At the r²SCAN level, Ta₄CoAs [No. 124] shows a 300 K resistivity of 8-nm-wide square nanowires calculated with the r²SCAN functional of 97.8 micro-ohm cm.

According to r²SCAN, W₂Si [No. 140] has a 300 K resistivity of 8-nm-wide square nanowires calculated with the r²SCAN functional of 21.9 micro-ohm cm.

At the r²SCAN level, L21 MgNi₂Sb shows a 300 K resistivity of 8-nm-wide square nanowires calculated with the r²SCAN functional of 37.0 micro-ohm cm.

According to r²SCAN, Hf₆ON₂ [No. 162] has a 300 K resistivity of 8-nm-wide square nanowires calculated with the r²SCAN functional of 39.9 micro-ohm cm.

According to r²SCAN, ScHf₅Si₄ [No. 38] has a 300 K resistivity of 8-nm-wide square nanowires calculated with the r²SCAN functional of 56.3 micro-ohm cm.

At the r²SCAN level, MgPt3Ga3 [R3m] shows a 300 K resistivity of 8-nm-wide square nanowires calculated with the r²SCAN functional of 30.4 micro-ohm cm.

According to r²SCAN, Ca₃AgSn₃ [No. 44] has a 300 K resistivity of 8-nm-wide square nanowires calculated with the r²SCAN functional of 64.2 micro-ohm cm.

At the r²SCAN level, Rh₂In₂Sn [No. 164] shows a 300 K resistivity of 8-nm-wide square nanowires calculated with the r²SCAN functional of 21.4 micro-ohm cm.

At the r²SCAN level, HfMoN [No. 129] shows a 300 K resistivity of 8-nm-wide square nanowires calculated with the r²SCAN functional of 33.0 micro-ohm cm.

According to r²SCAN, osbornite (titanium(III) nitride) has a 300 K resistivity of 8-nm-wide square nanowires calculated with the r²SCAN functional of 21.1 micro-ohm cm.

According to r²SCAN, delta-tungsten monocarbide has a 300 K resistivity of 8-nm-wide square nanowires calculated with the r²SCAN functional of 39.6 micro-ohm cm.

At the r²SCAN level, Ti₃VC₄ [No. 65] shows a 300 K resistivity of 8-nm-wide square nanowires calculated with the r²SCAN functional of 28.2 micro-ohm cm.

At the r²SCAN level, Ti₃C₂N [No. 71] shows a 300 K resistivity of 8-nm-wide square nanowires calculated with the r²SCAN functional of 18.8 micro-ohm cm.

According to r²SCAN, ordered Hf₀.₅Zr₀.₅N [No. 166] has a 300 K resistivity of 8-nm-wide square nanowires calculated with the r²SCAN functional of 26.7 micro-ohm cm.

According to r²SCAN, RuCu₂Zn₅ [No. 139] has a 300 K resistivity of 8-nm-wide square nanowires calculated with the r²SCAN functional of 30.7 micro-ohm cm.

According to r²SCAN, beta-tungsten monoboride [No. 63] has a 300 K resistivity of 8-nm-wide square nanowires calculated with the r²SCAN functional of 18.6 micro-ohm cm.